DFT results

[r2SCAN] LaBaSi2 (041) surface (Cmcm): work function = 2.06 eV
[r²SCAN+rVV10] SnZnLa (0001) surface (P63/mmc): work function = 1.88 eV
[r2SCAN] SnNiMn (110) surface (F-43m): work function = 4.34 eV
[r2SCAN] AlZn5Ni6 (12-2) surface (P2/m), spin-restricted: work function = 4.61 eV
[r2SCAN] InCo2Tb2 (061) surface (Cmmm): work function = 3.53 eV
[r2SCAN] Co2Fe7 (12-33) surface (P-3m1): work function = 4.18 eV
[r2SCAN] Sc2GeSe (R-3m), (10-14) surface: work function = 4.10 eV
[r2SCAN] AlFeRh2 (331) surface (Fm-3m): work function = 4.43 eV
[r²SCAN+rVV10] SbTe3 (110) surface (P4/mmm): work function = 4.52 eV
[r2SCAN] SnAu2Ag3 (111) surface (Fddd): work function = 4.43 eV
[r2SCAN] Au4Pt5 (211) surface (I4/mmm): work function = 5.34 eV
[r2SCAN] PtScP (210) surface (Pnma): work function = 3.96 eV
[r2SCAN] Ti4GeC3 (P63/mmc), (10-12) surface: work function = 3.53 eV
[r²SCAN+rVV10] PtTh2As2 (10-14) surface (P63/mmc): work function = 3.38 eV
[r2SCAN] CoFe6 (01-12) surface (R-3m): work function = 3.79 eV
[r²SCAN+rVV10] NaCd2 (P6/mmm), (10-12) surface: work function = 3.18 eV
[r2SCAN] MgSc3N (210) surface (Pm-3m): work function = 3.01 eV
[r2SCAN] Nb6InSb (Pm-3), (111) surface: work function = 3.81 eV
[r2SCAN] Rh2CeSi (010) surface (Cmcm): work function = 3.76 eV
[r2SCAN] RhNiSc4 (332) surface (I422): work function = 3.51 eV
[r2SCAN] face-centered cubic Ni (110) surface: work function = 4.48 eV; vs experimental value: work function = 5.04 eV (fcc, single crystal, (110) face, photoemission)
[r2SCAN] Hägg carbide (Fe5C2), (30-1) surface plane: work function = 4.27 eV
[r2SCAN] Hf2RuAl3 (P63/mmc), (11-20) surface: work function = 4.11 eV
[r2SCAN] Sr3Ag4Ga4 (Immm), (121) surface: work function = 3.28 eV